ilmenite-type MgTiO3(0001) surface, film thickness 4.6 Å
functional: PBEsol
ionization potential: 5.00 eV

Al5P2As3(11-20) surface [R3m, No. 160], film thickness 4.0 Å
functional: r2SCAN
ionization potential: 6.08 eV

stishovite (SiO2), (001) surface plane, film thickness 4.0 Å
functional: r2SCAN+D4
ionization potential: 7.38 eV
experiment: SiO2 (amorphous): ionisation energy = 9.4 eV

Al3P2As(11-20) surface [P3m1, No. 156], film thickness 3.9 Å
functional: PBE+D3(BJ)
ionization potential: 5.92 eV

orthorhombic PbO, sheet, 1 monolayer
functional: PBE+D3(BJ)
ionization potential: 4.72 eV

ZnSiN2(11-20) surface [P3m1, No. 156], film thickness 6.2 Å
functional: RPBE
ionization potential: 5.13 eV

antifluorite Li2O(311) surface, film thickness 12.6 Å
functional: r2SCAN
ionization potential: 4.40 eV

wurtzite SiGe [P63mc], (10-10) surface, 13.5 Å film, hydrogen-capped
functional: HSE06@PBE
ionization potential: 4.64 eV

lead tin selenide (Pb4SnSe5) [R-3m, No. 166], (11-20) surface plane, film thickness 4.3 Å
functional: r2SCAN
ionization potential: 4.79 eV

GeSb2Te4 [R3m, No. 160], sheet, 1 monolayer
functional: rev-vdW-DF2
remark: doubtful
ionization potential: 4.77 eV

YAl3N4 [C2/m], (100) surface, 9.9 Å film
functional: PBEsol
ionization potential: 3.89 eV

CaCd2C3N6(010) surface [C2/m, No. 12], film thickness 16.0 Å
functional: LDA
ionization potential: 5.57 eV